Compound; Space group; Functional; Result
O4 Sn1 Ti1; Cmm2; an optimally tuned hybrid (PBE-based, with a spin-orbit correction); computed excess of the least direct gap over the band gap, by the optimally tuned hybrid 0.00 eV
Ag1 Cl4 Na3; Pm-3m; a fit to the RPA's screening (on r2SCAN's bands); inverse range of the screening 1.26 Å⁻¹